DFT results

1. YScInN3 (space group Pmmn): PBEsol Debye temperature from elastic constants 589.9 K
2. LaTlSeTe (space group R3m): PBEsol Debye temperature from elastic constants 169.5 K
3. Ta9Mo (space group C2/m): MACE-MPA-0 (machine-learned potential) Debye temperature from elastic constants 206.1 K
4. wurtz-stannite Ag2HgGeS4 (space group Pmn2_1): MACE-MPA-0 (machine-learned potential) Debye temperature from elastic constants 189.7 K
5. LaYMg4Cd2 (space group P4/mmm): HSE12 Debye temperature from elastic constants 279.3 K
6. Hf2TiN2 (space group C2/m): PBEsol Debye temperature from elastic constants 475.7 K
7. BaSrCuAsO (space group Pm): HSE06 Debye temperature from elastic constants 284.3 K
8. AlB2SbAs2 (space group Cm): r2SCAN (remark: doubtful: it relaxed to a cell whose proportions differ from the given one's by over 8%) Debye temperature from elastic constants 454.8 K
9. Rb2MgZn2Se4 (space group C2/m): PBEsol Debye temperature from elastic constants 218.0 K
10. MgCdZn4S2Se4 (space group P1): HSE06 Debye temperature from elastic constants 273.6 K
11. V3B2 (space group Cmcm): MACE-MPA-0 (machine-learned potential) (remark: doubtful: it relaxed to a cell whose proportions differ from the given one's by over 8%) Debye temperature from elastic constants 630.4 K
12. Pt3Sn4 (space group C2/m): PBEsol Debye temperature from elastic constants 216.8 K